Calculated properties

Q: What does r2SCAN give for Ir2 Mg1 Ti2 [P4/mbm, tetragonal]?
A: The unit cell dimension a is 7.457 Å, the unit-cell edge length c is 2.940 Å, the D_calc is 10.25 g cm⁻³, the ⟨dNN⟩ is 2.665 Å and the shortest interatomic contact is 2.612 Å.

Task: estimate the HSE06 result for Csᵢ⁰ in Cs2 F6 Hg1 [Fm3̄m, cubic] (vs. pure elements, 36 atoms/cell) (remark: doubtful: it includes the strain energy of another functional's geometry).
Answer: formation energy -5.24 eV

Task: estimate the MACE-MPA-0 (machine-learned potential) result for La2 P1 Pd6 [R3̄m, rhombohedral].
Answer: isotropic shear modulus μ (Hill approximation) 28.45 GPa, isotropic Young's modulus in the Voigt–Reuss–Hill (VRH) scheme 78.73 GPa, elastic stiffness c11 155.2 GPa, elastic stiffness c12 90.63 GPa, elastic stiffness c13 94.24 GPa and elastic stiffness c33 147.4 GPa

Task: estimate the PBEsol result for La1 Rh1 Sn2 [Cmcm, orthorhombic].
Answer: DOS within ~0.2 eV of EF 0.475 states/eV per atom

Task: estimate the r2SCAN result for Ga12 Gd4 Pd1 [Im3̄m, cubic].
Answer: DOS within ~0.4 eV of EF 0.242 states/eV per atom and largest on-site spin moment 6.801 μB

Q: What does PET-OMAD-S+D3(BJ) (machine-learned potential) give for a sheet of ZrS2IBr [P-1] (1 layer)?
A: The ΔEf is -1.25 eV/atom.

Q: What does r2SCAN give for a La3 Mn2 N5(100) slab [Immm, orthorhombic] (thickness t = 5.4 Å) (remark: not the ground state)?
A: The calculated band gap Eg is 0.00 eV.

Q: What does PET-OMAD-S (machine-learned potential) give for Ag2 Hg1 Se3 Si1 Te1 [Cm, monoclinic]?
A: The isotropic shear modulus μ (Hill approximation) is 14.34 GPa, the isotropic Young's modulus in the Voigt–Reuss–Hill (VRH) scheme is 38.97 GPa, the Poisson's ratio (Voigt–Reuss–Hill average) is 0.359, the longitudinal sound velocity vl (polycrystalline) is 3.197 km s⁻¹, the transverse acoustic velocity vT in polycrystalline form is 1.500 km s⁻¹ and the Debye temperature from elastic constants is 168.9 K.

Task: estimate the PBEsol result for Sb_Bi in Bi1 Sc4 Se2 [P2₁/m, monoclinic] (on 1 of 4 sublattice sites).
Answer: DOS within ~0.4 eV of EF 0.657 states/eV per atom

Task: estimate the PBEsol result for F6 K1 Mn1 [R3̄m, rhombohedral].
Answer: magnetization M 0.25 μB/atom

Q: What does SOGGA11 give for Lu3 O12 Sb3 Te1 [P1, triclinic]?
A: The mh* (harmonic average over directions) is 2.703 m_e.

Task: estimate the LDA result for Co4 Fe1 Ni7 [P1̄, triclinic].
Answer: magnetization M 1.12 μB/atom

Task: estimate the LDA result for a free-standing 2D crystal of C1 Ge1 [P2/m, monoclinic] (1 monolayer).
Answer: EA 4.51 eV

Q: What does BEEF-vdW give for Rh_Ni in Ni1 O2 Rb3 [P4₂/mnm, tetragonal] (on 1 of 4 sublattice sites)?
A: The total magnetization of the cell is 4.999 μB and the largest on-site spin moment is 1.323 μB.

Task: estimate the SevenNet-l3i5+D3(BJ) (machine-learned potential) result for a free-standing 2D crystal of Mo2 S3 Te1 [C2/m, monoclinic] (3-layer).
Answer: cleaving energy 0.52 J/m²

Task: estimate the rVV10 result for a free-standing 2D crystal of Al1 Cu1 Te2 [Pm, monoclinic] (2-layer).
Answer: cleaving energy 0.39 J/m²

Q: What does rev-vdW-DF2 give for a free-standing 2D crystal of Ag1 Ga2 S5 Sb1 [P3m1, trigonal] (2-layer) (remark: doubtful)?
A: The workfunction is 4.21 eV.

Q: What does PBEsol give for Cr1 Pd1 Pt2 [P4/mmm, tetragonal]?
A: The DOS within ~0.4 eV of EF is 1.132 states/eV per atom, the spin polarisation in the vicinity of the Fermi level is 56.91 % and the largest on-site spin moment is 2.661 μB.

Task: estimate the MACE-MPA-0 (machine-learned potential) result for Br1 Cl1 O2 Os1 [Fmm2, orthorhombic] (remark: doubtful: it includes the strain energy of another functional's geometry).
Answer: formation energy referenced to the I4/mmm phases of OsO₂Cl₂ and OsO₂Br₂ -3.838 meV/atom

Task: estimate the r2SCAN result for a neutral Ru-on-La antisite in LaYRu2Zn [Imm2] (30-atom cell).
Answer: mean outward relaxation of the nearest neighbours around the defect -0.127 Å and maximum host-atom displacement 0.742 Å

Q: What does r2SCAN give for V_Ti⁰ in Cu3 S4 Ti1 [I4̄2m, tetragonal] (32 atoms/cell)?
A: The DOS within ~0.4 eV of EF is 0.709 states/eV per atom.

Q: What does PBEsol give for a Cl3 F1 K2 V1(010) slab [Immm, orthorhombic] (thickness t = 4.9 Å) (remark: not the ground state)?
A: The largest on-site spin moment is 2.293 μB.

Task: estimate the r2SCAN+SOC result for a Mg3 Pd1 Pt1(110) slab [Cmcm, orthorhombic] (thickness t = 8.8 Å) (remark: doubtful: it includes the strain energy of another functional's geometry).
Answer: E_surf 1.23 J/m²

Q: What does EAM (force field) give for Co2 Ni12 Ti1 Zr1 [I4/mmm, tetragonal]?
A: The isotropic shear modulus μ (Hill approximation) is 67.29 GPa, the isotropic Young's modulus in the Voigt–Reuss–Hill (VRH) scheme is 177.8 GPa, the maximum zone-centre phonon frequency ω_max of the modelled cell is 347.8 cm-1, the Poisson's ratio (Voigt–Reuss–Hill average) is 0.321, the longitudinal sound velocity vl (polycrystalline) is 5.462 km s⁻¹ and the transverse acoustic velocity vT in polycrystalline form is 2.805 km s⁻¹.